Calculated properties

An interstitial C atom in baddeleyite-type HfO₂ (charge +2, atom: Hf with 7 O at 2.02 to 2.25 Å and 1 C at 2.62 Å, 2.6 Å from the defect) was studied in PBEsol ΔSCF on r2SCAN geometries (remark: such values missed their lab check, which had only other elements; the frozen core may make Hf's shifts 10 to 20% too large), where its core-level Hf 4f binding-energy shift (relative to the perfect crystal) equals 0.75 eV.
Within transition-state theory on r2SCAN+rVV10, the reaction WCl5 → WCl4* + Cl* at a full inhibitor layer of acetylacetone (enol) (bound by Hacac → C5H7O2* + ½ H2; 3.4 per nm²), less one molecule per cell, on clean TiN(100) surface (surface cell area 1.78 nm², p = 10 Pa) (remark: not checked against measurements; from a constrained structure, not a true saddle; with estimated vibrations) is found to have a Arrhenius activation energy of the reaction from the adsorbed state (400 °C) of 0.06 eV, a log10 of the prefactor of the reaction from the adsorbed state in s⁻¹ (400 °C) of 13.2, a log10 of the rate constant of the reaction from the adsorbed state in s⁻¹ (400 °C) of 12.7, a log10 of the reverse rate constant in s⁻¹ (400 °C) of 1.6 and a log10 of the reaction probability per collision (400 °C) of 0.0.